DFT results

According to r²SCAN, sigma-5 (210)[001] symmetric tilt grain boundary in fcc Al with Si impurity (solute on the Al site 2.9 Å away from the interface plane, boundary area of 0.89 nm² per solute atom) (remark: this method missed its lab check) has a segregation energy ΔE<sub>seg</sub> from a bulk Al substitutional site (negative if bound) of -0.03 eV.